Simulation summary

compound  symmetry  case  method  work function [eV]
ScZr2In3 (100) surface  Cmmm, no. 65  thickness t = 13.2 Å  optB88-vdW  4.05
PdPtGe (11-20) surface  P3m1, no. 156  thickness t = 4.1 Å  DFT-LDA  5.13
MgAgZn2 (100) surface  I-4m2, no. 119  thickness t = 8.2 Å  DFT-LDA  4.18
TiPd2 (001) surface  I4/mmm, no. 139  thickness t = 17.2 Å  DFT (PBEsol)  4.75
LaYAu4  -  (101) film, about 10 Å thick, with Ag for the outermost Au  HSEsol+SOC  4.00
RhPd4 (10-11) surface  R-3m, no. 166  thickness t = 7.1 Å  r2SCAN meta-GGA  4.91
CaMn2NP  -  film with its surfaces parallel to the (100) planes, ca. 7 Å thick, in the ordered crystal's own setting  DFT (PBEsol)  3.77
LaCoPdP2  -  film with its surfaces parallel to the (110) planes, thickness ≈ 8 Å, indexed as {100} in the underlying tetragonal cell  DFT-LDA  4.23
GaSnBi  -  (110) film, about 12 Å thick  r2SCAN meta-GGA  4.06
LaY4 (0001) surface  R-3m, no. 166  thickness t = 14.4 Å  r²SCAN+SOC  3.27
Ti4GaC2S (11-20) surface  P-6m2, no. 187  thickness t = 7.8 Å  HSE06 hybrid DFT  3.22
Pd5Sn  R32  (10-10) surface, 4.2 Å film  DFT (PBEsol)  4.73